{"formula": "bixbyite In2O3", "experiment": "band gap 2.9 eV (cubic bixbyite, indirect)", "xc": "HSE06@PBE", "calculated electronic band gap [eV]": 2.5}
{"formula": "Ti3HfO8", "sg": "Cm, no. 8", "xc": "PET-OMat-S (machine-learned potential)", "volume per atom [Å3/atom]": 13}
{"formula": "CuAgGeSe3", "sg": "Cm, no. 8", "xc": "DFT-PBE", "DOS near EF (about ±0.2 eV) [states/eV per atom]": 0.168}
{"formula": "TaAlPb2O6", "sg": "Fm-3m, no. 225", "xc": "AM05", "remark": "without LO-TO splitting", "highest-frequency Γ mode without LO–TO splitting [cm⁻¹]": 819}
{"formula": "B1 LiCl", "case": "+1.6% biaxial strain in the (110) plane", "xc": "DFT-PBEsol", "average electron effective mass [mₑ]": 0.46}
{"formula": "Pb2TiCrO6", "sg": "P4/mmm", "xc": "PET-OMat-S (machine-learned potential)", "bulk modulus B [GPa]": 156}
{"formula": "Sn2WMoS8", "sg": "Pmm2", "xc": "r²SCAN+rVV10", "DOS near EF (about ±0.4 eV) [states/eV per atom]": 0.299}
{"formula": "In2KCP", "sg": "P4mm, no. 99", "case": "-1.5% biaxial strain in the (110) plane", "xc": "DFT (LDA)", "remark": "doubtful: it relaxed to a cell whose proportions differ from the given one's by over 8%", "DOS near EF (about ±0.2 eV) [states/eV per atom]": 0.239, "strain energy [meV atom⁻¹]": 2.947, "mean in-plane stress (negative in compression) [GPa]": -1.352}